Simulation summary

Hg<sub>3</sub>S<sub>2</sub>Se [Cm] by MACE-MPA-0 (machine-learned potential) -> Hill shear modulus 13.48 GPa, E<sub>Hill</sub> 36.69 GPa, VRH Poisson's ratio 0.361, polycrystalline longitudinal sound velocity 2.922 km/s, transverse elastic wave velocity in the polycrystal 1.363 km/s, Debye temperature from elastic constants 149.7 K